{"compound": "pseudomorphic Zn on bare TiC(100)", "method": "rev-vdW-DF2", "remark": "the same calculation in r2SCAN+rVV10 missed its lab check on wetting", "ΔE_f (ML 1) per atom vs. unstrained bulk metal, negative for wetting [eV]": 0.01, "film growth energy per atom for monolayer 2, referenced to the relaxed bulk metal [eV]": -0.04, "film growth energy per atom for monolayer 3, referenced to the relaxed bulk metal [eV]": -0.03, "excess surface energy of the monolayer-covered substrate over the bare substrate, bulk-metal reference [J/m²]": 0.02, "monolayer binding energy per adatom, relative to atoms in vacuum, for the first ML (> 0 if bound) [eV]": 1.09}
{"compound": "zinc-blende BP", "space_group": "F-43m", "system": "Si on P's site, charge -1, no free-carrier scattering, 1e20 defects/cm³", "method": "PBEsol (partly with r²SCAN force constants) + T-matrix and Boltzmann transport", "remark": "the same calculation in r2SCAN missed its lab check on dopants that give free carriers; the change in the bonds probably reaches beyond the atoms calculated", "average phonon-defect scattering rate at 1.5 THz due to the mass difference only [ns⁻¹]": 0.00033, "average phonon-defect scattering rate at 2 THz due to the mass difference only [ns⁻¹]": 0.0011, "average phonon-defect scattering rate at 3 THz due to the mass difference only [ns⁻¹]": 0.0058, "average phonon-defect scattering rate at 4 THz due to the mass difference only [ns⁻¹]": 0.021, "average phonon-defect scattering rate at 6 THz due to the mass difference only [ns⁻¹]": 0.18, "average phonon-defect scattering rate at 8 THz due to the mass difference only [ns⁻¹]": 0.91}